CsRbLa2Th2Ti2O12 (P4mm)
functional: r²SCAN
incompressibility: 84 GPa

MgO (Fm-3m)
functional: r2SCAN+rVV10
incompressibility: 170 GPa
expt.: bulk modulus = 159.9 GPa (isothermal, acoustic)

MgMo$_{3}$Se$_{4}$ (P1, No. 1)
functional: r²SCAN
incompressibility: 68 GPa

Ba$_{2}$Nb$_{2}$O$_{5}$N (Pmma, No. 51)
functional: r²SCAN
incompressibility: 185 GPa